DFT results

Task: estimate the rev-vdW-DF2 result for N2 adsorbed on Rh(111) precovered with 9.9 CO per nm² (1.01 nm² cell).
Answer: shortest bond from adsorbate N to surface Rh 1.98 Å and N-N bond length within the adsorbate 1.11 Å